Simulation summary

| Crystal | Symmetry | Case | Method | Remark | γ_surf [J m⁻²] |
|---|---|---|---|---|---|
| CdZn2SSe2 | I-4m2 | (100) surface, 4.0 Å film | HSE06 hybrid DFT | - | 0.3 |
| MoPt3Pd3 | P63/m | (0001) facet, 11.2 Å thin film | optB88-vdW | doubtful: it includes the strain energy of another functional's geometry | 1.9 |
| BaSr3Pd | I4mm | (100) surface, 9.1 Å film | r2SCAN meta-GGA | - | 0.4 |
| SrPd2GaSi | P4/nmm | (100) facet, 6.4 Å thin film | PET-MAD-S 1.6 (machine-learned potential) | - | 1.0 |
| CdSnBi2 | I-42d | (110) surface, 9.5 Å film | PET-OMAD-S (machine-learned potential) | - | 0.3 |
| Fe5Pt2PdNi2 | Pmmm | (110) facet, 6.4 Å thin film | EAM (force field) | - | 1.9 |
| In2Al3P3As2 | Imm2 | (100) surface, 8.1 Å film | DFT-LDA | doubtful: it includes the strain energy of another functional's geometry | 0.9 |
| Ta4WCr | P4/mmm | (110) facet, 9.0 Å thin film | SevenNet-l3i5 (machine-learned potential) | - | 2.2 |
| GdCuGa3 | I4mm | (100) facet, 8.2 Å thin film | PBEsol+U | doubtful: it includes the strain energy of another functional's geometry | 1.3 |
| Mg3Y2Cu | P63/mmc | (10-10) surface, 5.1 Å film | r2SCAN meta-GGA | - | 1.0 |
| GaB3N3P | P3m1 | (11-20) facet, 4.3 Å thin film | rev-vdW-DF2 | doubtful: it includes the strain energy of another functional's geometry | 0.9 |
| SrAu2P | I-4m2 | (100) facet, 8.7 Å thin film | r2SCAN meta-GGA | - | 0.8 |
| CdBiSb | P3m1 | (11-20) facet, 12.8 Å thin film | DFT-LDA | doubtful: it includes the strain energy of another functional's geometry | 0.6 |
| SrCuMnGe2 | I-4m2 | (100) surface, 4.2 Å film | HSE06 hybrid DFT | doubtful: it includes the strain energy of another functional's geometry | 1.0 |
| IrPtSn4 | P4/mmm | (101) facet, 14.8 Å thin film | BLYP | doubtful: it includes the strain energy of another functional's geometry | 0.2 |
| TlSe-type thallium monosulfide | - | (100) facet, 7.7 Å thin film | r2SCAN+rVV10 | doubtful: it includes the strain energy of another functional's geometry | 0.3 |